Computed values

* HfO4Zr (Pc, No. 7), Al_Zr-Y_Hf complex, polar orthorhombic phase, Hf and Zr in alternate (001) planes, charge -1, spin 1/2, about C1 symmetry, nucleus: Zr with 7 O at 2.03 to 2.31 Å, 4.67 Å from the atom with the most spin: PBEsol on HSE06 geometries (remark: this charge is never the stable one) quadrupole coupling eQVzz/h of ⁹¹Zr 24.7 MHz, net spin on the atom (in its Voronoi cell) 0.000 electrons
* baddeleyite (O2Zr), Li_Zr center, charge -2, spin 1/2, about C1 symmetry, nucleus: Zr with 7 O at 2.05 to 2.25 Å, 2.23 Å from the atom with the most spin: DD-PBE0 on HSE06 geometries (remark: this charge is never the stable one) quadrupole coupling eQVzz/h of ⁹¹Zr -26.2 MHz, net spin on the atom (in its Voronoi cell) -0.013 electrons